| formula | symmetry | functional | net magnetic moment μ [μB per atom] |
|---|---|---|---|
| CuAgTi | I4mm, No. 107 | PBEsol+SOC | 0.14 |